- L10 NiPt(101): DFT (r2SCAN) CO adsorption energy (r2SCAN) -1.649 eV